Compound & Case & Functional & Remark & k$_{stretch}$(F–Hf) for the nearest Hf [eV/Å²] & Radial F–Hf force constant k$_{r}$ (2nd closest neighbouring Hf atom) [eV/Å²] & F–Hf bond-stretching force constant k (3rd closest Hf atom) [eV/Å²] & k$_{stretch}$(F–O) for the nearest O [eV/Å²] & Radial F–O force constant k$_{r}$ (2nd closest neighbouring O atom) [eV/Å²] \\
\hline
monoclinic HfO$_{2}$ & substitutional F on the O site, 3-fold O site, q = -1 & DFT-PBEsol & sensitive to a small gap between the defect's levels & 3.4 & 2.7 & 0.9 & 3.5 & 3.3 \\